Calculations on monoclinic MgBe₃H₄F₄ (space group C2, monoclinic) with r2SCAN+D3(BJ)-ATM (remark: doubtful: it includes the strain energy of another functional's geometry) yield a ΔE_mix vs. I212121 BeHF and I212121 MgHF of -2.315 meV per atom.